* hexagonal ZnTe (zinc telluride) in No. 181: evGW0@r2SCAN calculated band-gap energy 1.5 eV; vs experiment: ZnTe (phase not stated): band gap = 2.26 eV (300 K, direct; zincblende and wurtzite not distinguished)
* monoclinic Mo₂YLaN₆ in No. 6, uniaxial strain ∥ [001]: -2.4%: M06-HF calculated band-gap energy 7.9 eV